At the LDA level, hexagonal RbO [P63/mmc] shows a total-energy difference E − E_P-62m of 36.71 meV/atom.
At the LDA level, orthorhombic barium dichloride [Pnma] (remark: doubtful: it includes the strain energy of another functional's geometry) shows a total-energy difference E − E_P-62m of -1.13 meV/atom.